Calculated properties

K2MnHgCl6 (P-1), (110) surface, 7.2 Å film | GAM (remark: not the ground state) | magnetic moment 0.50 μB per atom
Hf2ZrSnSe8 (P2/m) | rVV10 | lattice constant a 6.695 Å | lattice constant b 3.821 Å | lattice constant c 12.35 Å
CaRuCoSi2 (I-4m2), neutral cobalt self-interstitial, 25-atom cell, from the pure elements | DFT (r2SCAN) | formation energy 2.00 eV
YbCeSe3(100) surface (Cmcm), 6.0 Å film | DFT (PBEsol) | mean distance to the nearest neighbour 2.806 Å | distance between the film's outermost nuclei 6.335 Å | shortest distance between two atoms 2.667 Å
Nb2AuC (R-3m), neutral Au vacancy, 28-atom cell | r2SCAN+SOC | density of states within about 0.4 eV of the Fermi level 0.519 states/eV per atom
LiZn3Sc8Ni4 (I4/mmm) | GAM | calculated band gap 0.00 eV
GdPdIn (P31m), neutral indium vacancy, 27-atom cell, from the pure elements | DFT (PBEsol) | formation energy 2.18 eV
ordered AlAs0.5Sb0.5 (P3m1), neutral antimony vacancy (site 1 of 2), 32-atom cell, from the pure elements | PET-OMat-S (machine-learned potential) | formation energy 2.97 eV